First-principles data

isolated slab with 5 metal-atom layers built from bulk P21/c HfO2 in the (111) orientation, with 3 HCl taken up on each face per 49 Å² cell by one-shot HSE06 on r2SCAN+rVV10 orbitals and geometries (remark: not checked against measurements; sensitive to the arrangement of H; the k-mesh can miss a band edge) => E_EA from the bulk CB edge on the high-vacuum-level side of the film 3.27 eV, electron affinity from the bulk CBM at the surface with the lower vacuum level 3.21 eV